Computed values

crystal & symmetry & theory & mean atomic volume [Å3/atom] \\
\hline
YThPd6 & P4/mmm & r²SCAN & 18 \\